Calculations on Rb2CdF2Cl2 (I4/mmm) with HSE06 yield a volume of 24.4 Å³/atom.